{"formula": "ferroelectric orthorhombic hafnium oxide", "case": "silicon atom occupying a hafnium lattice site adjacent to a titanium atom occupying a hafnium lattice site, charge +1, spin 1/2, about C1 symmetry, nucleus: Hf with 7 O at 2.08 to 2.25 Å, 3.64 Å from the atom with the most spin", "xc": "PBEsol on HSE06 geometries", "remark": "a lower, rearranged state exists; the electron may be partly the host's own", "net spin on the atom (in its Voronoi cell) [electrons]": -0.001}
{"formula": "zinc blende silicon carbide", "case": "carbon-on-silicon antisite defect adjacent to a vacancy on the silicon sublattice, 3C polytype, charge -1, spin 3/2, about Cs symmetry, nucleus: Si with 4 C at 1.83 to 1.94 Å, 3.51 Å from the atom with the most spin, mean of 2 alike", "xc": "r²SCAN on HSE06 geometries", "net spin on the atom (in its Voronoi cell) [electrons]": 0.004}
{"formula": "diamond cubic silicon", "case": "substitutional platinum dopant adjacent to a substitutional antimony dopant, charge 0, spin 1/2, about Cs symmetry, nucleus: Si with 1 Pt at 2.30 Å and 3 Si at 2.32 to 2.41 Å, 2.3 Å from the atom with the most spin, mean of 2 alike", "xc": "DD-PBE0 on HSE06 geometries", "net spin on the atom (in its Voronoi cell) [electrons]": 0.054}